Simulation summary

Q: What does rev-vdW-DF2 give for a lone Fe adatom on TiN(111) with a complete NH adlayer where the next N atoms would sit (remark: the same calculation in r2SCAN+rVV10 missed its lab check on metal adatoms; an idealized termination)?
A: The E_ads (vs. isolated atom, negative = bound) is -3.270 eV.

Q: What does RPBE give for the Co monomer on a monolayer of Cu strained pseudomorphically to Mo(110) (remark: the same calculation in r2SCAN+rVV10 missed its lab check on metal adatoms; a lower site may have been missed; the adatom is metastable, as it's lower once it enters or rearranges the surface; it's partly embedded in the top layer; the added element's arrangement is assumed)?
A: The E_ads (vs. isolated atom, negative = bound) is -2.911 eV.

Q: What does PBEsol give for Ti adatom on monolayer MoS2, biaxial tensile strain ε = 3%, single-adatom limit (remark: the same calculation in r2SCAN+rVV10 missed its lab check on metal adatoms; functionals disagree on its spin)?
A: The E_ads (vs. isolated atom, negative = bound) is -3.503 eV.

Q: What does rev-vdW-DF2 give for a single S adatom on monolayer h-BN (remark: not checked against measurements)?
A: The E_ads (vs. isolated atom, negative = bound) is -0.951 eV.

Task: estimate the RPBE result for a W adatom on Rh(110) (remark: the same calculation in r2SCAN+rVV10 missed its lab check on metal adatoms; the adatom is metastable, as it's lower once it enters or rearranges the surface).
Answer: E_ads (vs. isolated atom, negative = bound) -6.751 eV

Q: What does RPBE give for a single W adatom on Cu(111) with 0.25 ML Ta substituted into the top layer (remark: the same calculation in r2SCAN+rVV10 missed its lab check on metal adatoms; the adatom is metastable, as it's lower once it enters or rearranges the surface; the adatom is partly embedded, or the surface buckles under it; the added element's arrangement is assumed)?
A: The E_ads (vs. isolated atom, negative = bound) is -4.644 eV.

Q: What does PBEsol give for an isolated Ir adatom on a 1T-HfSe2 monolayer (remark: the same calculation in r2SCAN+rVV10 missed its lab check on metal adatoms)?
A: The E_ads (vs. isolated atom, negative = bound) is -6.280 eV.

Task: estimate the PBEsol result for a Bi adatom on Ru(10-10) (remark: the same calculation in r2SCAN+rVV10 missed its lab check on metal adatoms).
Answer: E_ads (vs. isolated atom, negative = bound) -5.136 eV